First-principles data

According to r²SCAN+D3(BJ), a bismuth substitutional on tellurium (site 3 of 3) in Hf₂Nb₂S₅Te₃ (space group #6) (1 out of 6) has a substitutional energy of 1.36 eV.